Computed values

1. hcp osmium, (0001)-plane biaxial strain: -1.6%: SevenNet-0 (machine-learned potential) E_strain 5.493 meV atom⁻¹, mean in-plane normal stress in the tension-positive convention -3.041 GPa
2. orthorhombic Al6HfNb in Cmmm: DFT-PBEsol mean nearest-neighbour (NN) distance of niobium for a coordination number of 12 2.849 Å